Simulation summary

At the PBEsol+DMFT level, MnCo2Ga3 [P4/mmm] shows a highest long-lived on-site d-electron moment in the paramagnetic (PM) phase of 2.366 μB and a largest instantaneous d-shell magnetic moment of 2.852 μB. According to DFT-PBEsol, Ga4N2PAs [Cm] (+1.12% shear strain between [010] and [100]) has an electronic density of states near the Fermi level (within about 0.2 eV) of 0.114 states/eV per atom, an E(ε) − E(0) of 0.296 meV/atom and a shear stress σ_s of 0.534 GPa. At the DFT-PBEsol level, ordered Cd0.25Hg0.75Te [Amm2] shows a formation energy per atom of -0.22 eV per atom. According to MACE-MPA-0 (machine-learned potential), MoPt4Ta [Pmmm] has a V/N of 15.8 Å^3/atom. According to rev-vdW-DF2, Ni5AlSe2 [I4/mmm] (+0.75% biaxial strain in the (001) plane) has a R(589 nm) of 61.83 %, a real part of the complex refractive index at 589 nm of 2.491, a 589 nm extinction coefficient of 3.730, a real part of the complex refractive index at 193 nm of 1.663 and a 193 nm extinction coefficient of 1.613. According to DFT-r2SCAN, Li4Na2O6U [P-3m1] (remark: doubtful) has a conduction-band effective mass of 6.14 m₀. At the DFT-HSE06 level, CsNa2Se3TaTe [Cm] shows an average Te-site bond length (first coordination sphere) of 2.638 angstrom. At the PET-OMat-S (machine-learned potential) level, Ti2W3Sn [Cmmm] shows a softest optical mode frequency at q = 0 (negative if unstable) of -59.83 1/cm. At the DFT-PBEsol level, Sn2Pb3Se3Te2 [R-3m] (remark: doubtful: the gap is so narrow that the bands may be crossed or inverted) shows a computed direct band gap of 0.146 eV. According to DFT-PBEsol, Au2GdMg [Fm-3m] (in the GdAu2Li lattice) has a mean nearest-neighbour distance of 2.952 angstrom and an average Mg-site bond length (8 nearest neighbors) of 2.952 angstrom. At the optB88-vdW level, SeTeZr [P3m1] (+2.4% biaxial strain parallel to (0001), zero out-of-plane strain) shows an electronic density of states near the Fermi level (within about 0.2 eV) of 0.186 states/eV per atom. At the EAM (force field) level, PdCu2Al3 [P4/mmm] (+1.6% biaxial strain in the (001) plane) (remark: doubtful: it relaxed to a cell whose proportions differ from the given one's by over 8%) shows a V/N of 15.5 Å^3/atom. At the MACE-MPA-0 (machine-learned potential) level, Co2FeMnNi4 [Pmm2] (-4.5% biaxial strain parallel to (001), zero out-of-plane strain) shows an E(ε) − E(0) of 67.11 meV/atom and a direction-averaged in-plane stress σ_ip (positive for tension) of -24.08 GPa. According to PET-OMat-S (machine-learned potential), F6NaW [Fm-3m] has a bulk modulus K of 22 GPa. At the DFT-r2SCAN level, Cl4Cs2O2U [C2/m] (under biaxial strain of +4.5% in the (010) plane) shows a softest optical mode frequency at q = 0 (negative if unstable) of 25.66 1/cm, a mean electronic dielectric constant ε_∞ of 2.651 and a directionally averaged long-wavelength refractive index of 1.628. Measurements on unstrained Cl4Cs2O2U (C2/m) find a refractive index of 1.695 (at 589 nm, greatest principal value). At the N12 level, Fe7Ni [I4/mmm] shows a formation energy per atom of 0.04 eV per atom.